DFT results

* Si(111) whose top-layer Si atoms each carry one H, etch step Cl(g) → Cl (on the site's own Si), with the surface's Si-Si (the named bond) parted (the first reaction of Cl• near the Si-Si back bond of (*Si)2SiCl2; once the site has reacted with 1 HCl), A = 1.15 nm² per surface cell: rev-vdW-DF2//r²SCAN+rVV10 (remark: r2SCAN+rVV10 missed its lab check on barriers; a barrierless path may exist; another bond may react more easily; its electronic state is in doubt; semilocal DFT tends to lower or remove radicals' barriers; the etchant has already bound at the start; the path was followed in a higher electronic state; the saddle covers only part of the step; the saddle may be that of another motion) activation energy of the reverse reaction 0.43 eV
* α-cristobalite SiO2(101) with 4.9 single silanols per nm², surface O atom (bonded to Si, and to W of the adsorbate; 0.1 Å above the adsorbate-free surface's top heavy atom) beside the adsorbed product of the step O-H* + WF6 → O-WF5* + HF, coverage 0.61 per nm²: r²SCAN on r²SCAN+rVV10 geometries (remark: the product may have lower forms) net Bader charge of the oxygen atom in the ground state -1.26 e, Q_Bader of O (final state, incl. core-hole charge) -0.77 e
* gas-phase dissociation Mo(NtBu)(NMe2) → Mo(NtBu) + NMe2: B2GP-PLYP-D3(BJ)//ωB97X-D3(BJ) (remark: not checked against measurements; a ground state's spin is unsure; spin-contaminated) bond dissociation energy D_0 3.67 eV
* Si2N2O [Cmc2_1], aluminum–hydrogen defect pair (Al_{Si}–H_{i}), charge +1, spin 1/2, about C1 symmetry, nucleus: O with 2 Si at 1.61 to 1.65 Å, 2.68 Å from the atom with the most spin: PBEsol on HSE06 geometries isotropic hyperfine interaction with the oxygen-17 nucleus 0.20 MHz, ¹⁷O dipolar hyperfine coupling T (A∥ = a_iso + 2T) -4.67 MHz, electric quadrupole interaction constant eQV_zz/h of O-17 -4.82 MHz, atomic spin population (Voronoi partitioning) 0.026 electrons
* reaction of surface-bound Mo(NH2)I with one hydrogen adatom that leaves Mo(NH2) and HI adsorbed on the Mo/N-terminated (001) face of beta-phase Mo2N: r²SCAN+rVV10//rev-vdW-DF2 (remark: the same calculation in rev-vdW-DF2 missed its lab check; the program warned about an electronic state; a much lower path may exist; no saddle, and the path may rise further) barrier along the proposed path, relative to the separately adsorbed reactants 3.39 eV
* non-symmetric 78° grain boundary on (1 -2 4)_1/(-1 0 1)_2 in TiSi of the FeB type: PBEsol + Landauer transport (remark: the same calculation in r2SCAN missed its lab check on pure metals' clean boundaries; a lower structure may exist) area-specific resistance 6.45 fΩ m², mean electron reflectivity seen from the (1 -2 4) grain 62.1 %, mean electron reflectivity seen from the (-1 0 1) grain 61.7 %, conductance per area from the Landauer formula 0.09593 ×10¹⁵ S/m²
* bare Ru(0001), F atom (bonded to Mo) of intact adsorbed MoF6, coverage 0.99 per nm²: RPBE ΔSCF on r²SCAN+rVV10 geometries (remark: its lab check passed, but had no case like this; at best metastable, as a reacted form is lower) F 1s BE (vs. E_F, one-point calibration to experiment) 682.90 eV
* SrPt2Cd4 intermetallic [P4_2/mnm], crystal structure from r2SCAN: HSE06 a-axis ρ₀λ figure of merit in the constant-mean-free-path approximation 17.5 ×10⁻¹⁶ Ω m², ρ₀λ product along c (constant mean free path approximation) 11.6 ×10⁻¹⁶ Ω m², ρ_0λ from the directionally averaged conductivity in the constant-mean-free-path approximation 14.9 ×10⁻¹⁶ Ω m²